MnAl6Si2 (space group P-62m); HSE06; near-Fermi-level density of states (DOS, window half-width ≈ 0.2 eV) 0.226 states/eV per atom; Hill-averaged shear modulus GH 64.51 GPa; Young's modulus E in the Hill approximation 161.2 GPa; c11 208.5 GPa; c12 68.66 GPa; c13 71.84 GPa
rhombohedral WTi2Si2C5 (space group #160); LDA; near-Fermi-level density of states (DOS, window half-width ≈ 0.2 eV) 0.340 states/eV per atom
monoclinic ordered CdS0.25Se0.25Te0.5 (space group #12); vdW-DF2; near-Fermi-level density of states (DOS, window half-width ≈ 0.2 eV) 0.357 states/eV per atom
monoclinic Ga3AlN3Sb (space group #6); HSE06; near-Fermi-level density of states (DOS, window half-width ≈ 0.2 eV) 0.106 states/eV per atom
trigonal Tl2LiMnH6 (space group #164), at a pressure of 2 GPa; r²SCAN+SOC; near-Fermi-level density of states (DOS, window half-width ≈ 0.2 eV) 0.146 states/eV per atom; max. atomic spin moment ms 2.035 Bohr magnetons; largest magnitude of the atomic orbital moment μL 0.019 Bohr magnetons
monoclinic HfPdNi2Si4 (space group #6), +2.4% [001] uniaxial strain, lateral dimensions fixed; mBEEF; near-Fermi-level density of states (DOS, window half-width ≈ 0.2 eV) 0.436 states/eV per atom
Pt4AuZn3 (space group I4/mmm); rMS-RPBEl; near-Fermi-level density of states (DOS, window half-width ≈ 0.2 eV) 0.311 states/eV per atom
VAu2 (space group P6/mmm), on the lattice of NbAu2; optB86b-vdW (remark: doubtful: a missing or small moment may come from starting with too little spin, or none); near-Fermi-level density of states (DOS, window half-width ≈ 0.2 eV) 0.808 states/eV per atom; average Fermi velocity 2.755 10⁵ m/s; max. atomic spin moment ms 0.000 Bohr magnetons
rhombohedral vanadium ditelluride (space group #160), at a pressure of 1 GPa; LDA (remark: doubtful: differences from other cells or methods may come from unequal k-meshes, smearings or other settings); near-Fermi-level density of states (DOS, window half-width ≈ 0.2 eV) 0.833 states/eV per atom; DOS spin polarization near EF -20.44 %; max. atomic spin moment ms 0.520 Bohr magnetons
trigonal PtSnMoS6 (space group #156); rMGGAC; near-Fermi-level density of states (DOS, window half-width ≈ 0.2 eV) 0.182 states/eV per atom
tetragonal Co2NbGe2 (space group #139); rev-vdW-DF2; near-Fermi-level density of states (DOS, window half-width ≈ 0.2 eV) 0.635 states/eV per atom
tetragonal Sc3CoPt2 (space group #123), -0.75% (001) biaxial strain; PBEsol; near-Fermi-level density of states (DOS, window half-width ≈ 0.2 eV) 0.569 states/eV per atom; magnetocrystalline anisotropy per atom (positive favours an easy axis over an easy plane) 0.006 meV atom⁻¹; K_MCA (> 0 for an easy axis) 0.062 MJ/m³; orbital contribution to the magnetic moment of the most magnetic element 0.038 Bohr magnetons; energy difference ΔE with respect to the unstrained lattice 1.146 meV atom⁻¹; average in-plane stress (σxx + σyy)/2 (tensile > 0) -1.275 GPa
tetragonal Ba2PdCu3Ga4 (space group #115); r²SCAN+SOC; near-Fermi-level density of states (DOS, window half-width ≈ 0.2 eV) 0.454 states/eV per atom
Sb2AgTe4 (space group P3m1); rev-vdW-DF2; near-Fermi-level density of states (DOS, window half-width ≈ 0.2 eV) 0.481 states/eV per atom
monoclinic chromium tritelluride (space group #11); rev-vdW-DF2; near-Fermi-level density of states (DOS, window half-width ≈ 0.2 eV) 0.474 states/eV per atom; DOS spin polarization near EF 18.61 %; max. atomic spin moment ms 2.219 Bohr magnetons
monoclinic Sr4Al2Ge2BiAs (space group #6); r2SCAN; near-Fermi-level density of states (DOS, window half-width ≈ 0.2 eV) 0.218 states/eV per atom